## La6WO12 (R-3), temperature: 300
Boltzmann equation in PET-MAD, on a structure that the potential relaxed and DFT didn't results
coherence fraction κC/κL at 300 K (MLIP, BTE): 16 %
fraction of the scattering of heat-carrying phonons arising from four-phonon (4ph) processes at 300 K in a Boltzmann transport calculation with a machine learning interatomic potential (MLIP): 4 %
phonon mean-free-path at a normalised accumulated thermal conductivity of 0.5 at 300 K (Peierls–Boltzmann equation, ML interatomic potential): 26.1 nm